| formula | system | method | remark | lattice heat conductivity for 1 × 10¹⁷ defects per cubic centimetre at 300 K [W/(m K)] | κL at 300 K with 1 × 10¹⁸ defects/cm³ [W/(m K)] | κ_lat(300 K) at a defect concentration of 1×10¹⁹ cm⁻³ [W/(m K)] | lattice thermal conductivity κL (300 K, 1e20 defects/cm³) [W/(m K)] |
|---|---|---|---|---|---|---|---|
| 4H-SiC | Mo interstitial defect (Mo_{i}), 4H polytype, neutral charge state, directionally averaged | r2SCAN + T-matrix and Boltzmann transport | this method missed its lab check | 427 | 408 | 309 | 145 |